Crystal  Space group  Case  Theory  Remark  Result
LiBaBiI₆  P312  -  r2SCAN meta-GGA  doubtful  hole effective mass (harmonic mean over directions) 2.285 mₑ
BaSr₂Zn  P4mm  (1 1 0) surface, 8.5-Å-thick slab  r2SCAN+SOC  doubtful: it includes the strain energy of another functional's geometry  surface energy σ 0.43 J/m²
Sb4SeTe5  Imm2  -  PET-OMAD-S (machine-learned potential)  -  E_f -0.04 eV atom⁻¹
Mn2Fe2Co  R-3m  -  PBEsol+DMFT  -  calculated bandgap 0.00 eV
In₃AlAs₄  P3m1  (112̄0) surface, 6.3-Å-thick slab  DFT (PBEsol)  -  valence band maximum below the vacuum level 5.28 eV
Ta₄Nb₄Co  I4/mmm  -  HSE06 hybrid DFT  -  calculated bandgap 0.00 eV
Ca₄PdIn  C2/c  (1 0 0) surface, 8.5-Å-thick slab  DFT (PBEsol)  -  surface energy σ 0.64 J/m²
KAsF6  C2/m  (010) surface, 11.5 Å film  DFT-LDA  doubtful: it includes the strain energy of another functional's geometry  surface energy σ 0.13 J/m²
MnNiSTe  R3m  atomically thin sheet, number of layers: 2  DFT-LDA  -  calculated bandgap 0.00 eV
Ga₂SnTe  I4̄2d  (1 1 0) surface, 13.1-Å-thick slab  r2SCAN meta-GGA  -  valence band maximum below the vacuum level 4.62 eV
Ni₈Cu  I4/mmm  -  DFT (PBEsol)  without LO-TO splitting  highest Γ-point phonon frequency 276 cm⁻¹
Ba₅SnS₆  C2/m  (0 1 0) surface, 6.6-Å-thick slab  r2SCAN+SOC  -  valence band maximum below the vacuum level 2.88 eV